Relaxed structures from a DFT study of these cases:
- an O vacancy with 2 N in place of 2 O beside it near the interface of Al2O3 on Si(001)
- an O vacancy near the interface of Al2O3 on Si(001)

They can include metastable forms and reference structures, such as a clean host or a free molecule. Learned potentials proposed many of the starting structures, and made any amorphous part.

A periodic cell (Al54H4N2O90Si104, charge +2), relaxed in r2SCAN:
254
Lattice="10.8885 0 0 0 10.8885 0 0.0498 0.3116 31.9149" pbc="T T T"
O 4.095 7.106 0.073
Si 0.287 5.312 0.469
Si 5.153 5.93 0.524
Si 6.032 10.453 0.489
Si 8.393 2.571 0.572
Si 2.609 3.234 0.621
Si 7.771 8.796 0.606
Si 10.716 0.412 0.713
Si 3.095 8.264 0.672
Si 9.63 4.175 1.834
Si 1.425 6.98 1.759
Si 6.858 6.997 1.802
Si 6.888 1.347 1.853
Si 1.48 1.587 1.896
Si 9.509 9.694 1.898
Si 4.13 4.365 1.959
Si 4.343 9.697 1.972
Si 5.548 2.871 3.128
Si 8.271 5.619 3.11
Si 0.083 8.328 3.143
Si 2.887 0.2 3.185
Si 8.239 0.158 3.348
Si 0.068 2.883 3.284
Si 2.744 5.695 3.279
Si 5.592 8.294 3.334
Si 6.911 4.258 4.489
Si 9.607 6.983 4.527
Si 1.463 9.718 4.496
Si 9.616 1.54 4.642
Si 4.194 1.573 4.567
Si 1.426 4.285 4.609
Si 4.152 6.996 4.631
Si 6.914 9.667 4.687
Si 0.126 0.172 5.914
Si 2.82 2.923 5.927
Si 8.251 2.943 5.928
Si 5.553 5.603 5.894
Si 0.071 5.655 5.936
Si 2.801 8.394 5.925
Si 5.532 0.202 5.954
Si 8.299 8.318 5.974
Si 1.459 1.552 7.283
Si 6.902 1.577 7.292
Si 4.196 4.277 7.268
Si 9.61 4.297 7.3
Si 1.452 7.027 7.28
Si 6.898 6.962 7.288
Si 4.154 9.735 7.304
Si 9.66 9.722 7.283
Si 8.287 0.207 8.619
Si 0.095 2.925 8.638
Si 5.539 2.939 8.644
Si 2.85 5.665 8.604
Si 5.535 8.351 8.628
Si 2.806 0.21 8.662
Si 8.265 5.647 8.672
Si 0.119 8.395 8.65
Si 1.493 4.31 9.948
Si 4.181 1.574 9.985
Si 9.614 1.572 10.015
Si 6.898 4.289 10.018
Si 4.188 7 10.02
Si 9.63 7.061 9.984
Si 1.451 9.748 10.04
Si 6.914 9.727 9.954
Si 5.564 0.208 11.296
Si 2.841 2.956 11.328
Si 0.148 5.71 11.267
Si 0.076 0.224 11.4
Si 8.225 2.914 11.381
Si 5.59 5.672 11.4
Si 2.827 8.376 11.372
Si 8.265 8.409 11.358
Si 9.636 4.388 12.554
Si 1.464 1.627 12.689
Si 4.247 4.254 12.706
Si 1.45 7.027 12.724
Si 4.242 9.747 12.66
Si 6.857 1.51 12.754
Si 6.953 7.062 12.772
Si 9.558 9.781 12.772
Si 10.904 3.049 13.936
Si 2.877 0.231 13.964
Si 2.913 5.654 13.984
Si 8.376 5.658 14.066
Si 10.905 8.378 14.072
Si 5.6 8.478 14.105
Si 8.206 0.254 14.226
Si 5.562 2.882 14.164
Si 1.398 9.855 15.234
Si 1.465 4.348 15.264
Si 4.29 6.996 15.33
Si 9.343 1.997 15.364
Si 7.22 4.075 15.357
Si 4.093 1.518 15.554
Si 9.629 7.039 15.575
Si 6.864 9.762 15.718
Si 0.399 0.898 16.256
Si 2.162 2.487 16.483
Si 2.674 8.33 16.515
Si 5.949 5.709 16.563
Si 0.55 5.973 16.65
Si 8.005 8.081 16.993
Si 5.329 0.18 17.095
O 1.597 7.197 17.065
O 6.944 6.834 17.276
H 0.356 0.517 17.724
H 5.178 5.082 17.66
O 3.354 9.137 17.768
O 0.46 5.268 18.143
O 2.075 2.62 18.193
O 8.507 8.627 18.431
N 5.389 0.458 18.728
O 8.33 3.416 18.87
Al 1.525 1.129 19.097
Al 0.979 3.863 19.185
Al 3.683 8.437 19.323
O 5.327 7.787 19.37
O 0.076 2.293 19.542
N 8.822 0.816 19.602
O 0.855 10.462 19.622
Al 6.994 0.745 19.703
Si 9.232 2.447 19.736
O 2.403 4.851 19.69
Al 1.097 6.228 19.697
O 5.396 4.777 19.891
O 7.771 5.674 19.916
Al 6.161 6.363 19.915
O 2.152 7.715 19.878
O 10.634 7.322 20.149
Al 8.466 9.124 20.077
Al 7.114 3.953 20.151
Al 4.378 0.374 20.359
O 2.77 1.169 20.391
O 6.477 2.287 20.409
Al 10.312 0.316 20.492
O 10.873 4.897 20.464
Al 0.769 8.804 20.49
O 6.966 9.984 20.531
Al 3.837 4.48 20.637
O 4.125 9.533 20.647
Al 9.219 6.31 20.772
O 9.939 9.559 20.992
Al 5.716 8.733 21.096
O 8.172 7.809 21.234
O 9.205 3.067 21.266
O 4.067 3.033 21.634
O 5.785 6.923 21.583
O 5.204 0.694 21.919
Al 2.621 2.007 22.002
O 1.443 3.348 22.047
O 3.388 5.541 22.04
O 10.744 0.737 22.108
O 6.898 4.043 22.076
Al 10.558 4.237 22.142
Al 5.794 2.461 22.164
O 1.278 9.162 22.209
O 9.085 5.479 22.358
Al 4.638 6.494 22.793
O 6.111 9.131 22.824
Al 10.521 9.887 22.777
O 7.358 1.612 22.919
Al 6.65 10.88 22.938
Al 8.398 3.007 22.964
Al 2.163 4.682 22.984
Al 8.182 8.313 22.954
O 0.702 5.596 23.068
Al 7.323 5.403 23.244
O 9.96 8.204 23.326
O 8.337 10.111 23.277
O 2.091 1.09 23.395
O 3.919 7.932 23.371
O 10.132 3.015 23.526
Al 2.39 8.753 23.495
Al 0.296 1.579 23.727
O 5.499 5.484 23.912
O 5.28 2.703 23.983
O 7.568 7.044 23.994
Al 10.901 6.9 24.059
Al 4.948 9.196 24.339
O 2.933 4.01 24.382
O 7.975 4.169 24.386
O 10.608 10.783 24.383
O 3.218 9.889 24.607
O 5.776 10.827 24.569
Al 4.688 4.172 24.707
O 1.435 7.835 24.662
Al 8.969 10.453 24.93
Al 5.112 1.422 25.149
Al 2.23 0.465 25.176
O 10.208 6.062 25.423
O 1.024 1.942 25.467
Al 8.845 4.948 25.682
Al 7.311 7.599 25.709
O 5.635 8.241 25.688
O 8.424 9.001 25.74
O 3.486 1.601 25.78
Al 2.267 3.159 25.933
O 8.503 0.617 26.233
Al 1.912 8.35 26.331
O 1.459 10.151 26.448
O 4.407 4.313 26.478
O 1.805 4.915 26.479
O 7.66 6.002 26.465
O 5.882 2.039 26.61
O 3.403 7.395 26.821
O 9.847 4.136 26.889
Al 0.245 5.655 26.986
Al 3.312 5.653 27.128
Al 7.314 1.333 27.261
O 0.723 7.44 27.253
Al 8.159 9.667 27.44
Al 5.118 8.049 27.472
Al 4.659 2.822 27.701
O 7.196 8.194 27.717
Al 0.378 10.804 27.748
O 2.67 2.905 27.817
O 9.895 9.652 27.95
Al 9.638 2.897 28.077
Al 7.562 6.496 28.205
O 6.991 10.812 28.237
O 7.928 2.578 28.28
O 5.592 6.466 28.266
O 10.565 1.433 28.395
O 4.629 9.369 28.425
O 9.389 6.803 28.539
Al 10.573 8.069 28.548
O 0.512 5.159 28.728
O 4.376 1.296 28.76
O 3.262 5.249 28.913
O 1.762 10.881 28.927
Al 2.651 1.491 28.974
O 5.535 3.729 28.983
Al 1.873 4.155 29.131
Al 5.392 10.708 29.154
O 7.924 5.147 29.319
Al 4.955 5.356 29.457
Al 7.206 3.584 29.59
Al 9.775 5.339 29.649
O 9.915 3.462 29.738
O 0.525 8.54 29.92
O 1.617 2.582 29.992
Al 10.809 1.985 30.235
Al 1.388 9.893 30.387
O 5.704 10.95 30.843
O 5.562 5.527 31.038
O 0.374 0.352 31.062
O 10.286 6.024 31.15
H 8.255 8.752 31.134
O 7.527 3.134 31.198
O 2.682 9.602 31.433
H 3.516 2.958 31.465
O 1.573 4.609 31.798
O 9.788 1.941 31.902

A periodic cell (Al54H4N2O90Si104, charge +2), relaxed in r2SCAN:
254
Lattice="10.8885 0 0 0 10.8885 0 0.0498 0.3116 31.9149" pbc="T T T"
O 1.462 4.233 0.016
O 4.029 7.073 0.104
Si 8.371 2.563 0.548
Si 0.247 5.281 0.516
Si 5.109 5.911 0.532
Si 6.006 10.411 0.487
Si 7.732 8.738 0.625
Si 10.692 0.418 0.668
Si 2.566 3.17 0.68
Si 3.039 8.241 0.698
Si 6.865 1.315 1.833
Si 1.385 6.943 1.796
Si 6.804 6.956 1.836
Si 1.429 1.529 1.94
Si 9.572 4.145 1.863
Si 9.489 9.67 1.866
Si 4.105 4.32 1.971
Si 4.311 9.657 1.988
Si 5.509 2.81 3.136
Si 8.202 5.562 3.144
Si 2.834 0.129 3.213
Si 0.027 8.286 3.156
Si 8.201 0.105 3.334
Si 10.892 2.827 3.308
Si 2.703 5.633 3.296
Si 5.534 8.243 3.363
Si 6.855 4.184 4.523
Si 9.553 6.925 4.542
Si 1.413 9.643 4.529
Si 4.148 1.505 4.579
Si 1.379 4.216 4.625
Si 9.562 1.468 4.666
Si 4.101 6.926 4.658
Si 6.876 9.612 4.692
Si 0.066 0.087 5.944
Si 2.762 2.838 5.945
Si 5.487 5.521 5.927
Si 5.477 0.121 5.969
Si 8.185 2.855 5.96
Si 0.011 5.577 5.952
Si 8.238 8.244 5.993
Si 2.738 8.301 5.961
Si 1.408 1.457 7.309
Si 6.835 1.481 7.329
Si 4.128 4.182 7.298
Si 9.555 4.206 7.321
Si 1.386 6.928 7.316
Si 6.841 6.878 7.311
Si 4.104 9.641 7.323
Si 9.601 9.624 7.316
Si 2.767 5.542 8.646
Si 2.745 0.093 8.689
Si 8.221 0.1 8.652
Si 0.025 2.813 8.664
Si 5.459 2.832 8.68
Si 8.199 5.545 8.692
Si 0.045 8.282 8.693
Si 5.475 8.253 8.661
Si 9.555 1.448 10.048
Si 4.106 1.452 10.026
Si 1.404 4.182 10
Si 6.84 4.172 10.033
Si 4.117 6.885 10.033
Si 9.557 6.935 10.032
Si 6.855 9.62 10.004
Si 1.384 9.632 10.072
Si 0.045 5.557 11.335
Si 5.508 10.992 11.348
Si 2.719 2.781 11.376
Si 8.159 2.791 11.403
Si 5.517 5.541 11.406
Si 2.747 8.235 11.392
Si 8.206 8.289 11.414
Si 10.891 10.98 11.445
Si 9.534 4.218 12.646
Si 4.149 4.111 12.67
Si 4.151 9.624 12.656
Si 6.83 1.408 12.806
Si 1.339 1.471 12.802
Si 1.364 6.885 12.753
Si 6.848 6.94 12.789
Si 9.519 9.64 12.846
Si 2.807 5.461 13.969
Si 2.782 10.917 14.017
Si 10.798 2.919 14.088
Si 8.299 5.547 14.117
Si 5.486 8.351 14.103
Si 5.417 2.715 14.165
Si 10.866 8.218 14.159
Si 8.138 10.981 14.28
Si 6.698 4.316 15.249
Si 1.442 4.16 15.341
Si 4.113 6.875 15.264
Si 1.422 9.598 15.387
Si 4.019 1.33 15.546
Si 9.484 1.583 15.577
Si 9.575 6.863 15.644
Si 6.787 9.599 15.681
Si 0.483 0.541 16.479
Si 2.162 2.286 16.575
Si 0.492 5.747 16.741
Si 5.657 5.785 16.675
Si 2.653 8.045 16.671
Si 7.925 7.965 16.971
Si 5.334 10.936 17.053
O 6.766 6.824 17.32
O 1.537 6.952 17.325
H 4.872 5.126 17.729
Si 8.572 2.128 17.79
O 3.644 8.649 17.786
H 0.095 0.238 17.876
O 2.299 2.554 18.215
O 7.67 3.365 18.2
O 0.357 4.965 18.178
O 8.515 8.595 18.317
N 5.454 0.362 18.648
N 8.738 1.013 19.016
O 1.823 10.316 19.223
Al 1.841 1.128 19.327
Al 1.164 3.748 19.269
Al 3.802 8.435 19.502
Al 7.005 0.83 19.596
O 2.504 4.92 19.618
Al 1.148 6.266 19.584
O 0.428 2.177 19.663
O 5.461 7.728 19.739
O 5.495 4.823 19.842
O 7.913 5.486 19.807
O 10.336 6.986 19.811
Al 9.263 8.427 19.871
O 2.153 7.728 19.991
Al 7.196 3.761 20.075
Al 6.392 6.3 20.145
O 6.267 2.244 20.382
Al 1.255 9.253 20.446
Al 4.649 0.458 20.527
O 3.078 1.353 20.519
Al 9.817 1.658 20.471
Al 9.482 5.564 20.532
Al 3.951 4.63 20.619
O 0.214 4.766 20.563
O 10.392 9.517 20.611
O 4.306 9.609 20.707
O 8.879 3.113 20.879
O 6.699 10.613 20.913
O 7.929 8.245 21.03
Al 6.096 8.912 21.031
O 4.168 3.351 21.812
O 10.53 0.875 21.884
O 6.229 6.586 21.885
O 6.904 4.094 22.045
O 3.508 5.774 21.969
Al 2.998 2.024 22.169
O 1.64 3.388 22.235
O 1.456 9.455 22.194
O 4.893 0.975 22.26
Al 5.815 2.605 22.271
O 9.278 5.384 22.266
Al 10.877 4.375 22.363
Al 10.525 10.021 22.468
O 7.411 1.734 22.842
Al 8.413 3.218 22.775
Al 4.769 6.616 22.841
Al 8.206 8.407 22.835
O 6.227 9.128 22.835
Al 6.739 10.977 22.814
Al 2.436 4.782 22.983
O 10.038 8.268 23.043
O 0.939 5.712 23.128
Al 7.225 5.55 23.167
O 8.434 10.193 23.163
O 2.091 1.064 23.335
O 10.149 3.049 23.314
O 4.005 8.065 23.33
Al 2.491 8.921 23.482
Al 0.345 1.631 23.555
Al 0.085 7.058 23.966
O 7.765 7.117 23.959
O 5.439 2.844 24.097
O 5.527 5.643 24.073
O 10.674 10.864 24.187
O 8.033 4.32 24.278
Al 5.059 9.293 24.317
O 3.089 4.152 24.45
O 5.924 10.895 24.539
O 1.475 8.005 24.604
O 3.321 9.97 24.669
Al 4.826 4.278 24.832
Al 9.065 10.526 24.815
Al 2.242 0.545 25.117
Al 5.176 1.462 25.117
O 10.294 6.177 25.334
O 1.052 2.06 25.356
Al 8.9 5.08 25.574
Al 7.428 7.686 25.644
O 5.739 8.308 25.647
O 3.521 1.676 25.681
O 8.564 9.069 25.669
Al 2.324 3.213 25.872
O 8.572 0.63 26.197
Al 1.985 8.457 26.277
O 7.736 6.095 26.431
O 1.479 10.26 26.407
O 1.869 4.96 26.514
O 5.9 2.041 26.628
O 4.516 4.4 26.573
O 9.899 4.246 26.801
O 3.473 7.474 26.775
Al 0.294 5.745 26.924
Al 3.381 5.741 27.114
Al 7.383 1.39 27.212
O 0.798 7.525 27.208
Al 5.214 8.127 27.418
Al 8.248 9.769 27.354
Al 4.731 2.879 27.718
O 7.287 8.291 27.659
Al 0.423 10.89 27.714
O 2.732 2.922 27.762
O 9.963 9.733 27.936
Al 9.701 3.006 27.998
O 7.993 2.673 28.194
Al 7.63 6.587 28.166
O 7.08 10.893 28.231
O 10.629 1.535 28.333
O 5.671 6.562 28.272
O 4.7 9.448 28.362
O 9.453 6.878 28.519
Al 10.635 8.144 28.502
O 0.538 5.217 28.685
O 4.427 1.36 28.789
O 3.317 5.306 28.892
O 1.8 10.933 28.918
Al 2.7 1.541 28.957
O 5.609 3.785 28.991
Al 1.923 4.197 28.959
Al 5.467 10.767 29.119
O 7.973 5.232 29.3
Al 5.02 5.416 29.43
Al 7.295 3.648 29.545
Al 9.825 5.412 29.623
O 9.925 3.523 29.697
O 1.652 2.673 29.929
O 0.557 8.571 29.909
Al 10.847 2.065 30.182
Al 1.406 9.935 30.366
O 5.708 10.913 30.839
O 0.392 0.414 31.022
O 5.559 5.558 31.043
O 7.538 3.158 31.164
O 10.301 6.02 31.171
H 8.198 8.664 31.157
H 3.447 2.857 31.529
O 2.631 9.61 31.49
O 9.782 1.966 31.882

A periodic cell (Al54H4N2O90Si104, charge +2), relaxed in r2SCAN:
254
Lattice="10.8885 0 0 0 10.8885 0 0.0498 0.3116 31.9149" pbc="T T T"
O 1.48 4.235 0.008
O 4.045 7.072 0.1
Si 8.375 2.564 0.542
Si 0.261 5.28 0.515
Si 5.117 5.901 0.524
Si 6.014 10.423 0.487
Si 7.744 8.751 0.628
Si 10.704 0.422 0.677
Si 2.579 3.174 0.689
Si 3.055 8.239 0.701
Si 6.879 1.321 1.844
Si 1.399 6.945 1.803
Si 6.818 6.956 1.828
Si 9.584 4.146 1.863
Si 9.502 9.678 1.879
Si 1.44 1.537 1.951
Si 4.119 4.323 1.982
Si 4.324 9.662 1.99
Si 8.222 5.573 3.15
Si 2.853 0.139 3.223
Si 5.527 2.819 3.154
Si 0.046 8.294 3.168
Si 0.019 2.839 3.321
Si 2.722 5.642 3.311
Si 8.219 0.117 3.351
Si 5.555 8.249 3.365
Si 6.878 4.197 4.537
Si 1.434 9.654 4.542
Si 4.166 1.513 4.598
Si 1.398 4.226 4.645
Si 9.572 6.935 4.557
Si 9.582 1.479 4.687
Si 4.125 6.938 4.673
Si 6.892 9.618 4.708
Si 5.514 5.535 5.947
Si 0.093 0.099 5.966
Si 5.496 0.131 5.992
Si 2.784 2.849 5.971
Si 8.208 2.873 5.983
Si 0.033 5.593 5.975
Si 2.765 8.32 5.978
Si 8.261 8.256 6.016
Si 1.432 1.468 7.342
Si 6.857 1.497 7.348
Si 4.158 4.197 7.323
Si 1.415 6.949 7.335
Si 6.869 6.888 7.342
Si 9.63 9.638 7.341
Si 9.579 4.224 7.351
Si 4.123 9.656 7.359
Si 2.769 0.112 8.738
Si 8.253 0.126 8.672
Si 0.051 2.83 8.696
Si 5.489 2.849 8.714
Si 2.799 5.568 8.665
Si 8.227 5.56 8.738
Si 0.078 8.298 8.725
Si 5.503 8.267 8.693
Si 1.443 4.206 10.016
Si 6.894 9.643 10.016
Si 4.14 1.475 10.075
Si 9.57 1.478 10.088
Si 6.872 4.179 10.084
Si 4.148 6.896 10.072
Si 9.601 6.949 10.075
Si 1.395 9.655 10.124
Si 5.571 0.127 11.38
Si 2.753 2.829 11.414
Si 0.086 5.55 11.377
Si 2.779 8.256 11.429
Si 8.248 8.328 11.435
Si 10.892 0.128 11.5
Si 8.187 2.808 11.484
Si 5.547 5.547 11.457
Si 9.587 4.226 12.729
Si 4.205 9.652 12.666
Si 1.341 1.544 12.823
Si 4.195 4.113 12.755
Si 1.405 6.884 12.782
Si 6.909 6.962 12.792
Si 6.867 1.407 12.901
Si 9.492 9.703 12.916
Si 2.847 0.137 13.96
Si 2.85 5.476 14.044
Si 10.871 8.241 14.127
Si 5.565 8.377 14.101
Si 10.803 2.911 14.224
Si 8.35 5.601 14.16
Si 5.439 2.682 14.277
Si 8.125 11.007 14.474
Si 1.479 9.654 15.211
Si 6.802 4.283 15.27
Si 4.243 6.897 15.274
Si 1.473 4.188 15.422
Si 4.021 1.256 15.67
Si 9.609 6.97 15.686
Si 9.474 1.611 15.826
Si 6.681 9.59 15.822
Si 0.558 0.523 16.371
Si 2.77 8.222 16.493
Si 2.171 2.279 16.652
Si 5.766 5.761 16.68
Si 0.592 5.926 16.702
O 1.678 7.143 17.109
Si 7.934 8.022 17.068
Si 4.905 10.532 17.285
O 6.869 6.77 17.394
H 4.943 5.111 17.713
O 3.731 9.095 17.656
H 0.281 10.969 17.774
O 0.413 5.219 18.157
O 2.114 2.417 18.322
Si 9.269 1.97 18.396
O 8.455 8.695 18.43
O 8.471 3.337 18.587
N 5.143 0.315 18.807
O 10.81 2.15 19.198
Al 0.87 3.763 19.189
Al 1.421 0.922 19.258
O 1.533 10.084 19.273
N 8.608 0.735 19.418
Al 3.736 8.428 19.422
O 5.433 7.79 19.506
Al 6.73 0.82 19.61
O 2.334 4.733 19.642
Al 1.122 6.155 19.726
O 5.251 4.891 19.804
O 2.265 7.572 19.848
O 7.877 5.634 19.877
Al 8.61 9.576 19.944
Al 6.225 6.268 19.956
O 10.708 7.324 20.13
Al 7.707 3.831 20.163
O 6.529 2.444 20.266
Al 0.846 8.867 20.359
Al 4.202 0.267 20.465
O 10.902 4.836 20.462
O 2.636 1.13 20.575
Al 3.782 4.538 20.567
O 6.987 10.189 20.65
Al 9.19 6.542 20.726
O 4.19 9.435 20.805
O 10.144 9.741 20.791
O 8.162 8.052 21.095
Al 5.931 8.697 21.067
Al 9.155 1.431 21.181
O 9.094 3.207 21.252
O 4.014 3.111 21.603
O 6.021 6.781 21.7
O 5.238 0.825 21.832
Al 2.581 2.1 22.041
Al 5.741 2.612 21.954
O 3.358 5.614 21.988
O 10.574 0.968 22.066
O 1.382 3.393 22.141
O 6.895 4.09 22.07
Al 10.508 4.361 22.14
O 1.373 9.276 22.11
O 9.057 5.647 22.287
O 7.689 1.565 22.533
Al 10.614 10.038 22.54
Al 4.636 6.529 22.741
Al 6.703 10.897 22.735
O 6.166 9.138 22.789
Al 8.258 8.398 22.873
Al 8.305 3.21 23.02
Al 2.155 4.762 22.97
O 0.696 5.684 23.042
Al 7.234 5.597 23.124
O 10.032 8.315 23.187
O 8.371 10.17 23.214
O 3.964 7.977 23.338
O 2.028 1.125 23.369
Al 2.446 8.838 23.411
O 10.053 3.151 23.545
Al 0.263 1.709 23.718
O 5.434 2.741 23.88
O 5.481 5.57 23.915
Al 0.039 7.031 23.994
O 7.634 7.163 23.963
O 2.997 4.05 24.321
Al 5.012 9.256 24.266
O 10.669 10.85 24.271
O 7.908 4.356 24.357
O 5.861 10.91 24.413
O 3.28 9.967 24.539
Al 4.761 4.19 24.643
O 1.481 7.93 24.599
Al 9.05 10.484 24.844
Al 5.157 1.458 25.043
Al 2.232 0.516 25.1
O 1.034 2.035 25.44
O 10.249 6.174 25.369
O 3.522 1.662 25.647
Al 8.868 5.079 25.62
Al 7.368 7.697 25.663
O 5.697 8.356 25.66
O 8.522 9.058 25.713
Al 2.327 3.204 25.862
O 8.546 0.664 26.149
Al 1.965 8.415 26.267
O 4.467 4.346 26.417
O 1.862 4.961 26.445
O 7.705 6.114 26.446
O 1.509 10.223 26.406
O 5.91 2.059 26.531
O 9.874 4.228 26.817
O 3.461 7.459 26.761
Al 0.289 5.724 26.917
Al 3.39 5.713 27.049
Al 7.365 1.391 27.182
O 0.778 7.505 27.206
Al 5.176 8.129 27.433
Al 8.225 9.746 27.393
Al 4.727 2.872 27.644
O 2.733 2.922 27.737
O 7.246 8.288 27.701
Al 0.437 10.874 27.709
O 9.957 9.728 27.922
Al 9.689 2.977 28.004
O 7.975 2.654 28.191
O 5.64 6.544 28.246
Al 7.611 6.585 28.183
O 7.055 10.896 28.203
O 10.622 1.511 28.337
O 4.673 9.441 28.392
O 9.435 6.879 28.537
Al 10.626 8.135 28.502
O 4.44 1.359 28.732
O 0.541 5.203 28.665
O 3.315 5.285 28.829
Al 2.712 1.542 28.937
O 5.599 3.786 28.921
O 1.813 10.935 28.911
Al 1.923 4.187 28.957
Al 5.457 10.766 29.122
O 7.961 5.218 29.296
Al 5 5.403 29.408
Al 7.272 3.636 29.535
Al 9.821 5.398 29.62
O 9.931 3.511 29.69
O 1.663 2.665 29.913
O 0.564 8.586 29.889
Al 10.855 2.055 30.185
Al 1.422 9.939 30.366
O 5.713 10.939 30.836
O 0.412 0.416 31.03
O 5.532 5.533 31.024
O 7.539 3.149 31.152
O 10.322 6.009 31.158
H 8.219 8.685 31.159
H 3.455 2.86 31.532
O 2.647 9.599 31.482
O 9.79 1.964 31.876
